Simulation summary

According to DFT-PBEsol, a (010)-oriented surface of BaSnS2 [P2_1/c, #14] (6.0 Å film) has a γ_surf of 0.23 J/m2.

According to DFT-PBE, the (100) surface of ScB2N3 [C2/m] (15.9 Å film) has a γ_surf of 0.25 J/m2.

At the DFT (LDA) level, the (010) surface of GeSe2 [Fdd2] (21.6 Å film) (remark: doubtful: it includes the strain energy of another functional's geometry) shows a γ_surf of 0.39 J/m2.

At the PET-MAD-S 1.6 (machine-learned potential) level, a (11-20)-oriented surface of silver aluminum telluride [P3m1, #156] (6.6 Å film) shows a γ_surf of 0.17 J/m2.